First-principles data

Compound, Theory, Remark, Result
gas-phase reaction Al(N(CH3)2)2F → Al(N(CH3)2)(CH3N)F + CH3, PBE0-D3(BJ), not checked against measurements, reaction enthalpy at 298 K 355.3 kJ/mol; reaction entropy at 298 K and 1 bar 190 J/(mol K)
gas-phase reaction RuH2(PF3)4 → Ru(PF3)4 + H2, r2SCAN+rVV10//PBE0-D3(BJ), not checked against measurements, reaction enthalpy at 298 K 154.0 kJ/mol
gas-phase reaction CH3N(CH3)CH2CH2NCH2 → CH3N(CH3)CH2CH2 + CH2N, r2SCAN+rVV10//PBE0-D3(BJ), not checked against measurements, reaction enthalpy at 298 K 272.0 kJ/mol
gas-phase reaction WOI3 → WI3 + O, ωB97M-V//PBE0-D3(BJ) in PySCF, not checked against measurements, reaction enthalpy at 298 K 653.7 kJ/mol